* low-density a-InGaZnO4 (ρ = 5.24 g/cm³), In atom (bonded to 5 O; 3.59 Å from the defect) at interstitial H (charge -1; as a hydroxyl; nearest metals Zn at 2.3 Å, Zn at 2.6 Å, In at 2.9 Å, In at 3.0 Å and In at 3.3 Å): LAK on r2SCAN geometries (remark: such values missed their lab check, which had only other elements; a learned potential made the glass; metals trap two of the electrons, and in HSE06 such forms are almost never as stable as charge +1) ¹¹⁵In nuclear quadrupole coupling constant (C_Q) -267 MHz